First-principles data

formula & system & functional & nitrogen-14 hyperfine interaction tensor eigenvalue closest to zero [MHz] & nitrogen-14 hyperfine interaction tensor eigenvalue with the middle absolute value [MHz] & A(¹⁴N) principal value (largest in magnitude) [MHz] & core polarisation term of the ¹⁴N isotropic HFCC [MHz] \\
\hline
beta-Si$_{3}$N$_{4}$ & Si vacancy, charge -3, spin 1/2, about Cs symmetry, nucleus: N with 2 Si at 1.66 Å, 2.64 Å from the atom with the most spin & HSE & 34.4 & 34.7 & 54.7 & -6.01 \\